DFT results

- Cu2O(100) with 5.6 bridging OH per nm² (a model of copper's native oxide) versus amorphous Si3N4 with 4.3 NH2 and 4.3 NH per nm², initial uptake of MoF6 with no inhibitor, precursor at 10 Pa: transition-state theory on optB88-vdW//r²SCAN+rVV10 (no better than guessing on published processes) (remark: r2SCAN+rVV10 missed its lab check on sticking probabilities; first steps on ideal surfaces, not a film's selectivity; one patch of a glass that a learned potential made; the slab has a lower form; this approach missed its lab check on selectivity) log₁₀ of the uptake selectivity ratio, oxidized Cu over Si3N4, at 250 °C 0.5, log₁₀ of the uptake selectivity ratio, oxidized Cu over Si3N4, at 400 °C 1.8